Simulation summary

MoSi2 in I4/mmm, slip by 1/2[1-11] on (110), between atomic planes 2.25 Å apart, under 2% tensile biaxial strain in the plane | r2SCAN meta-GGA | slip vector length 4.608 Å
amorphous InGaZnO$_{4}$ with a low mass density of 5.53 g cm⁻³, O atom (of a hydroxyl; neighbours Zn at 2.09 Å (which has 4 O), Ga at 2.11 Å (5 O), In at 2.15 Å (5 O); H at 0.993 Å; 0.99 Å from the defect) at interstitial H (charge +1; as a hydroxyl; nearest metals Zn at 2.5 Å, In at 2.6 Å, Zn at 2.6 Å, Ga at 2.7 Å and Zn at 2.9 Å), 1 eV line broadening, absolute energy scale set by the measured peak of ZnO | LAK with a full core hole on r2SCAN geometries (remark: such values missed their lab check; a learned potential made the glass; the structure isn't a minimum in HSE06; includes a lasting rearrangement of the glass) | onset of the O K-edge absorption (where the cross-section reaches 0.25 Mb) 533.40 eV | centroid of the O K-edge absorption (over 528 to 548 eV) 539.53 eV | peak energy of the O K-edge absorption (1st of 2 peaks) 538.1 eV | peak energy of the O K-edge absorption (2nd of 2 peaks) 541.5 eV
adsorbed TiCl$_{4}$ on bare Al(111), coverage 0.91 × 10¹⁴ cm⁻², molecular state | rev-vdW-DF2 (remark: the same calculation in r2SCAN+rVV10 missed its lab check) | adsorption energy (negative if bound) -1.24 eV
a single Zn adatom on monolayer MoS2 | HSE06//r2SCAN+rVV10 (remark: the same calculation in r2SCAN+rVV10 missed its lab check on barriers) | hopping diffusion barrier in the easiest direction 0.000 eV
a-In–Ga–Zn–O with cation ratio In:Ga:Zn = 3:2:1, In atom (neighbours O at 2.06, 2.10, 2.13, 2.14 and 2.36 Å; nearest metal In at 3.35 Å; 5.59 Å from the defect) at an O vacancy holding one H (charge 0; as H on metal; the missing O was bonded to 1 In, 1 Ga and 1 Zn; nearest metals Ga at 1.9 Å, In at 2.0 Å, Zn at 2.3 Å, In at 2.8 Å and Ga at 3.0 Å) | r2SCAN meta-GGA (remark: not checked against measurements; a learned potential made the glass; it may ionize in a larger cell; this method's Ga and In couplings were 30 to 70% too small in two measured radicals; the isotropic part lacks core polarization; this form is never the stable one in HSE06) | isotropic ¹¹⁵In hyperfine coupling 116 MHz | principal ¹¹⁵In hyperfine value (smallest in size) 115 MHz | principal ¹¹⁵In hyperfine value (middle in size) 115 MHz | principal ¹¹⁵In hyperfine value (largest in size) 119 MHz
reaction Ru(cod)(CO)* → Ru(cod)* + CO* on Ru(0001), cod: 1,5-cyclooctadiene | harmonic transition-state theory on r2SCAN+rVV10//rev-vdW-DF2 (remark: the same calculation in rev-vdW-DF2 missed its lab check on barriers; an earlier saddle may be higher) | log10 of the forward rate constant in s⁻¹ (200 °C) 11.1 | log10 of the forward rate constant in s⁻¹ (300 °C) 11.4 | log10 of the forward rate constant in s⁻¹ (400 °C) 11.6 | log10 of the backward rate constant in s⁻¹ (300 °C, per site at unit coverages) 10.9
amorphous In-Zn-O with In:Zn = 1:1, O atom (bonded to 3 In; to 3 In and 1 Zn without the defect; 2.42 Å from the defect) at interstitial H (charge +1; as a hydroxyl; nearest metals In at 2.5 Å, In at 2.6 Å, In at 2.9 Å, In at 3.2 Å and Zn at 3.2 Å) | LAK on r2SCAN geometries (remark: such values missed their lab check; a learned potential made the glass; includes a lasting rearrangement of the glass) | quadrupole coupling C_Q of ¹⁷O 4.12 MHz
dried amorphous SiO2, with strained, exposed Si and 1.4 free OH per nm², reaction RuO4 → RuO4* (with its Ru=O added across a bond of the surface's Si, which opens), 1.45 nm² cell | HSE06-D3(BJ)//r2SCAN+rVV10 (remark: not checked against measurements; its electronic state is in doubt; one patch of a glass that a learned potential made; the slab has a lower form) | reaction energy (from the separated reactants to the adsorbed products) -0.92 eV